Computed values

Compound & Space group & System & Functional & Remark & Result \\
\hline
Ag2CdGeTe2Se2 & C2 & - & HSE06 & - & calculated bandgap 0.8 eV \\
CsSn2Bi2 & I4/mmm & - & r2SCAN+rVV10 & - & calculated bandgap 0.0 eV \\
SiTe & R3m & temperature: 300 & r2SCAN+rVV10 & - & four-phonon (4ph) share of scattering among the phonons responsible for heat transport at 300 K from the Peierls–Boltzmann equation in r2SCAN 10.4 %; MFP below which phonons contribute 50% of κ$_{lat}$ at 300 K (r²SCAN, BTE) 28.3 nm \\
BaGa2SiSe6 & P1 & - & r2SCANh & without LO-TO splitting & highest optical phonon frequency at Γ 443 cm⁻¹ \\